Calculated properties

With r2SCAN+rVV10, we obtain for amorphous Sb32Te55Se13 (remark: a learned potential made the glass; this method failed its lab check; its conductivities tend to be low) a kAF (T = 600 K) of 0.156 W/mK.
With r2SCAN+rVV10, we obtain for melt-quenched amorphous Zr0.36Hf0.26Nb0.23Al0.15Ox (remark: a learned potential made the glass; this method failed its lab check; its conductivities tend to be low) a kAF (T = 600 K) of 1.10 W/mK.
With r2SCAN+rVV10, we obtain for melt-quenched amorphous silicon-carbon (62 at.% Si and 38 at.% C, 2.430 g/cm3) (remark: a learned potential made the glass; this method failed its lab check; its conductivities tend to be low) a kAF (T = 600 K) of 1.01 W/mK.
Calculations on amorphous Ga24Sb9Se67 with r2SCAN+rVV10 (remark: a learned potential made the glass; this method failed its lab check; its conductivities tend to be low) yield a kAF (T = 100 K) of 0.151 W/mK, a kAF (T = 150 K) of 0.162 W/mK, a kAF (T = 200 K) of 0.166 W/mK, a kAF (T = 250 K) of 0.168 W/mK, a kAF (T = 400 K) of 0.171 W/mK and a kAF (T = 500 K) of 0.171 W/mK.
Calculations on melt-quenched amorphous Se0.86As0.14 with r2SCAN+rVV10 (remark: a learned potential made the glass; this method failed its lab check; its conductivities tend to be low) yield a kAF (T = 100 K) of 0.123 W/mK, a kAF (T = 150 K) of 0.129 W/mK, a kAF (T = 200 K) of 0.131 W/mK, a kAF (T = 250 K) of 0.133 W/mK, a kAF (T = 400 K) of 0.134 W/mK and a kAF (T = 500 K) of 0.135 W/mK.
With r2SCAN+rVV10, we obtain for amorphous Si70Ba20Y10 oxynitride with 16% N (remark: a learned potential made the glass; this method failed its lab check; its conductivities tend to be low) a kAF (T = 600 K) of 0.772 W/mK.
With r2SCAN+rVV10, we obtain for melt-quenched amorphous S0.36Se0.33Ge0.31 (remark: a learned potential made the glass; this method failed its lab check; its conductivities tend to be low) a kAF (T = 100 K) of 0.137 W/mK, a kAF (T = 150 K) of 0.150 W/mK, a kAF (T = 200 K) of 0.156 W/mK, a kAF (T = 250 K) of 0.160 W/mK, a kAF (T = 400 K) of 0.165 W/mK and a kAF (T = 500 K) of 0.166 W/mK.
Calculations on melt-quenched amorphous Ta0.78Y0.22Ox with r2SCAN+rVV10 (remark: a learned potential made the glass; this method failed its lab check; its conductivities tend to be low) yield a kAF (T = 600 K) of 0.905 W/mK.
With r2SCAN+rVV10, we obtain for amorphous Si36H35C29 (mass density 2.078 g cm⁻³) (remark: a learned potential made the glass; this method failed its lab check; its conductivities tend to be low) a kAF (T = 600 K) of 0.928 W/mK.
Calculations on amorphous In72Sn22Zn6 oxide with r2SCAN+rVV10 (remark: a learned potential made the glass; this method failed its lab check; its conductivities tend to be low) yield a kAF (T = 100 K) of 0.439 W/mK, a kAF (T = 150 K) of 0.576 W/mK, a kAF (T = 200 K) of 0.671 W/mK, a kAF (T = 250 K) of 0.735 W/mK, a kAF (T = 400 K) of 0.833 W/mK and a kAF (T = 500 K) of 0.862 W/mK.
With r2SCAN+rVV10, we obtain for melt-quenched amorphous zirconium yttrium oxynitride (Zr0.64Y0.36O1.324N0.331) (remark: a learned potential made the glass; this method failed its lab check; its conductivities tend to be low) a kAF (T = 600 K) of 1.10 W/mK.
Calculations on melt-quenched amorphous SnHfOx (Sn:Hf = 74:26) with r2SCAN+rVV10 (remark: a learned potential made the glass; this method failed its lab check; its conductivities tend to be low) yield a kAF (T = 600 K) of 0.932 W/mK.
With r2SCAN+rVV10, we obtain for melt-quenched amorphous Zr0.64Lu0.18La0.13Hf0.05Ox (remark: a learned potential made the glass; this method failed its lab check; its conductivities tend to be low) a kAF (T = 600 K) of 0.989 W/mK.
Calculations on melt-quenched amorphous hafnium aluminum oxynitride (Hf0.76Al0.24O0.752N0.752) with r2SCAN+rVV10 (remark: a learned potential made the glass; this method failed its lab check; its conductivities tend to be low) yield a kAF (T = 600 K) of 0.947 W/mK.
Calculations on melt-quenched amorphous Se0.53Ge0.25Te0.14Si0.08 with r2SCAN+rVV10 (remark: a learned potential made the glass; this method failed its lab check; its conductivities tend to be low) yield a kAF (T = 600 K) of 0.144 W/mK.
With r2SCAN+rVV10, we obtain for amorphous C70Si23H7 (mass density 2.629 g cm⁻³) (remark: a learned potential made the glass; this method failed its lab check; its conductivities tend to be low) a kAF (T = 600 K) of 1.47 W/mK.